Computed values

| Compound | Symmetry | Theory | Result | lab value |
|---|---|---|---|---|
| ScYSrTe4 | P2/m | r2SCAN+rVV10 | calculated least direct gap with spin-orbit coupling 0.36 eV | - |
| K2BH4 | P21/m | r2SCAN+rVV10 | formation energy -0.36 eV per atom | - |
| URb2S2Br2 | I4/mmm | HSE | calculated band gap 2.45 eV | - |
| Ga4Cu3RuLa2 | P-4m2 | r²SCAN | formation energy -0.48 eV per atom | - |
| Ga2InNaI4 | P2/m | r2SCAN+rVV10 | hole mass (at 8° from [101]) 0.22 m_e; hole mass (across that direction) 0.21 m_e | - |
| Ga4AuRuY2 | Amm2 | r²SCAN | interband ε2 (0.5 eV) 65; interband ε2 (0.75 eV) 27; interband ε2 (1 eV) 23; interband ε2 (1.25 eV) 26; interband ε2 (1.5 eV) 23; interband ε2 (2 eV) 22 | - |
| CaCdI4 | C2/m | r2SCAN+rVV10 | energy above hull 13 meV/atom; cohesive energy 2.83 eV/atom; density 4.80 g/cm³; formation energy with spin-orbit coupling -1.250 eV/atom | - |
| PbInTiBr6 | P1 | r2SCAN+U+rVV10 | net magnetic moment 0.11 μB per atom | - |
| Sb2OF8 | C2/m | r2SCAN+rVV10 | formation energy -2.24 eV per atom | - |
| C12H14FeN4O6 | P-1 | r2SCAN+rVV10 | electrons per atom (filled shells, N 2p) 3.3; band centre from the valence band top (filled shells, N 2p) -5.64 eV; electrons per atom (filled shells, H 1s) 0.5; band centre from the valence band top (filled shells, H 1s) -7.18 eV | - |
| Ag2PtBa | R3m | r²SCAN | bulk modulus 53 GPa | - |
| GdTlFr2F6 | Fm-3m | r²SCAN | sizes of spin moments (with spin-orbit coupling, Gd) 6.80 μB; net spin moment (with spin-orbit coupling) 6.97 μB per formula unit | - |
| NbRhIn | P63/mmc | r²SCAN | permittivity at 633 nm (ε1) -1.2; permittivity at 633 nm (ε2) 30 | - |
| Pt3B | P2221 | r²SCAN | interband ε2 (3 eV) 13; interband ε2 (5 eV) 9.2 | - |
| Ni4ZrHf2P4 | Pm | r²SCAN | sunlight absorbed by an opaque piece 49 %; daylight through a 10 nm film 23 %; width of hyperbolic range 0.00 eV; mean interband ε2 from 800 to 2500 nm 28 | - |
| Ag5PtSr6 | Cmmm | r²SCAN | interband ε2 (0.5 eV) 15; interband ε2 (0.75 eV) 4.7; interband ε2 (1 eV) 2.4; interband ε2 (1.25 eV) 2.8; interband ε2 (1.5 eV) 5.6; interband ε2 (2 eV) 11 | - |
| Li2CmMo4PoO16 | P-4 | r²SCAN | energy above hull 41 meV/atom; cohesive energy 5.41 eV/atom; density 6.14 g/cm³; net moment 0.00 μB per formula unit; formation energy with spin-orbit coupling -2.171 eV/atom | - |
| K3CeNp2O9 | Cm | r²SCAN | hole mass (at 21° from c) 19 m_e; hole mass (along b) 26 m_e; hole mass (at 14° from [101]) 30 m_e | - |
| AuCu4Sc | F-43m | r²SCAN | colour CIELAB (L*) 79; colour CIELAB (a*) -1; colour CIELAB (b*) 0.00; colour CIELAB (C*) 1 | - |
| C4H7NO6P2S2 | P-1 | r2SCAN+rVV10 | elastic constant (C11) 66.6 GPa; elastic constant (C12) 7.7 GPa; elastic constant (C13) 14.6 GPa; elastic constant (C22) 50.7 GPa; elastic constant (C23) 27.4 GPa; elastic constant (C33) 45.8 GPa | - |
| CrBrCl | Cm | r2SCAN+U+rVV10 shifted to the HSE06 gap | onset of direct absorption at 1 per μm 3.29 eV; calculated onset above band gap 0.13 eV; onset of direct absorption at 10 per μm 5.64 eV; direct absorption at 589 nm 0.00 per μm; efficiency of an ideal solar cell 0.5 μm thick by direct absorption 1.9 % | - |
| CoFeMg2Ge2 | Ibam | r²SCAN | mean Bader basin volume (Mg) 6.3 Å³; mean Bader basin volume (Fe) 14.2 Å³; mean Bader basin volume (Co) 14.3 Å³; mean Bader basin volume (Ge) 27.4 Å³ | - |
| CuAl2-type Mn2B | - | r²SCAN | calculated band gap 0.00 eV | Mn2B (phase not stated): band gap 0 eV (a metal, no gap) |
| K2NpF8 | I4/mmm | r²SCAN | site moments (Np) 0.94 μB | - |